{"formula": "SrAu₆Si", "sg": "R3̄m", "case": "(101̄0)-oriented surface, slab thickness = 5.8 Å", "xc": "DFT-r2SCAN", "surface energy σ [J/m^2]": 0.75}
{"formula": "CaSc₄Ni₅", "sg": "P4/mmm", "case": "(110)-oriented surface, slab thickness = 4.5 Å", "xc": "DFT-PBEsol", "WF [eV]": 3.06}
{"formula": "BaSrCuGe", "case": "(11-20) film, around 9 Å in thickness, indices relative to the ordered structure's axes, outermost Ba exchanged for Li", "xc": "SOGGA", "average DOS within approximately ±0.2 eV of the Fermi level [states/eV per atom]": 0.579, "spin polarisation near the Fermi level [%]": 4.31, "maximum local spin moment [Bohr magnetons]": 0.009}
{"formula": "Cu₂Cr₃SbSe₈", "sg": "R3̄m", "case": "neutral Se vacancy (next to 2 Cr, 1 Cu and 1 Sb), cell size N_atoms = 28", "xc": "OFR2", "average DOS within approximately ±0.4 eV of the Fermi level [states/eV per atom]": 0.303, "spin polarisation near the Fermi level [%]": 37.28, "net spin magnetic moment per cell [Bohr magnetons]": 16.81, "maximum local spin moment [Bohr magnetons]": 3.098}
{"formula": "hcp Rb", "xc": "DFT-r2SCAN", "average DOS within approximately ±0.4 eV of the Fermi level [states/eV per atom]": 0.845}
{"formula": "Rb₄ZnCdPbSn", "sg": "Cm", "xc": "DFT-HSE06", "calculated electronic band gap [eV]": 0.59}
{"formula": "NbCoSi", "sg": "P4/nmm", "case": "(001)-oriented surface, slab thickness = 6.2 Å", "xc": "DFT-r2SCAN", "average DOS within approximately ±0.2 eV of the Fermi level [states/eV per atom]": 0.605}
{"formula": "AgCu₉", "sg": "Cmmm", "case": "(100)-oriented surface, slab thickness = 3.6 Å", "xc": "DFT-PBEsol", "surface energy σ [J/m^2]": 1.70}